Computed values

| compound | case | method | remark | clamped-ion contribution to the piezoelectric constant e33 [C/m2] | internal-relaxation part of the piezoelectric stress coefficient e33 [C/m2] | clamped-ion elastic stiffness C33 [GPa] |
|---|---|---|---|---|---|---|
| thulium-doped ZrO2 in the polar Pca2_1 phase, Tm on 6.25% of cation sites with compensating V_O on 1.56% of O sites | zero stress, single Zr30Tm2O63 SQS, single domain, axis 1 ∥ long axis, axis 3 ∥ P (fluorite reference) | r²SCAN+rVV10 | - | 0.61 | -2.08 | 417 |
| Mg-doped polar orthorhombic (Pca2_1) HfO2 with Mg on 3.12% of cation sites, compensating vacancies on 1.56% and uncompensated vacancies on 1.56% of the O sites | zero stress, single Hf31MgO62 SQS, single domain, axis 1 ∥ long axis, axis 3 ∥ P (fluorite reference) | r²SCAN+rVV10 | - | 0.58 | -1.92 | 441 |
| Ga,Sc-codoped polar orthorhombic (Pca2_1) Hf0.5Zr0.5O2 with Ga on 3.12% and Sc on 3.12% of the cation sites and compensating vacancies on 1.56% of the O sites | zero stress, single Hf15Zr15GaScO63 SQS, single domain, axis 1 ∥ long axis, axis 3 ∥ P (fluorite reference) | r²SCAN+rVV10 | - | 0.60 | -1.89 | 439 |
| aluminum-substituted ZrO2 in the ferroelectric o-phase (Pca21) with a cation doping level of 6.25%, a compensating vacancy concentration of 1.56% of O sites and sequential dopant filling of adjacent (001) cation layers | no applied stress, Zr30Al2O63 model cell, single-domain crystal, axis convention: 1 the longest axis, 3 parallel to P on the fluorite-referenced branch | r²SCAN+rVV10 | - | 0.61 | -2.18 | 429 |
| polar orthorhombic Hf0.5Zr0.5O2 (space group Pca2_1) with 12.5% of the cations replaced by Sc and 6.25% by W | zero stress, single Hf13Zr13Sc4W2O64 SQS, single domain, axis 1 ∥ long axis, axis 3 ∥ P (fluorite reference) | r²SCAN+rVV10 | - | 0.63 | -2.37 | 441 |
| polar orthorhombic (Pca21) ZrO2 with Eu on 6.25% of the cation sites and compensating vacancies on 1.56% of the O sites | stress-free, one quasi-random Zr30Eu2O63 cell, single domain, axis 1 the long one and 3 along the polarization as counted from fluorite | r²SCAN+rVV10 | - | 0.60 | -1.80 | 421 |
| polar orthorhombic HfO2 (space group Pca2_1) with 6.25% of the cations replaced by Si and 6.25% by Ti | zero stress, single Hf28Si2Ti2O64 SQS, single domain, axis 1 ∥ long axis, axis 3 ∥ P (fluorite reference) | r²SCAN+rVV10 | the polar phase is strongly distorted | 0.42 | -2.82 | 470 |